Cu<sub>2</sub>CaO<sub>3</sub> in Pmmn, no. 59, biaxial ε<sub>∥</sub> = +1%, (001) plane by MACE-MPA-0 (machine-learned potential) → E<sub>strained</sub> − E<sub>unstrained</sub> 1.377 meV per atom, mean in-plane stress σ<sub>∥</sub> (positive = tensile) 1.732 GPa
Ag<sub>3</sub>Ir<sub>4</sub> in I4/mmm, no. 139 by SevenNet-l3i5 (machine-learned potential) → C44 44.46 GPa, ν (Hill average) 0.358, longitudinal sound speed in the polycrystalline material 3.967 km/s, polycrystalline transverse sound velocity 1.866 km/s, elastic Debye temperature θ<sub>D</sub> 247.9 K
TaRh3B in Pm-3m by PBEsol+DMFT → maximum PM-phase persistent d-shell moment 0.075 μ_B, largest instantaneous d-shell moment m<sub>inst</sub> 1.235 μ_B, QP mass enhancement 1.058
silicon dioxide in P2<sub>1</sub>/c, no. 14, biaxial ε<sub>∥</sub> = -1.5%, (100) plane by rev-vdW-DF2 → harmonic average of the effective mass of holes over crystal directions 2.726 m_e